First-principles data

Sc<sub>2</sub>AlN<sub>3</sub> (C2/m, no. 12)
functional: DFT-PBE
hole mass (harmonic mean over directions): 0.424 m_e

InGaSeTe, two-dimensional (2D) nanosheet, ε<sub>biax</sub> = +2.4% in plane
functional: SCAN
remark: doubtful
electron affinity: 4.57 eV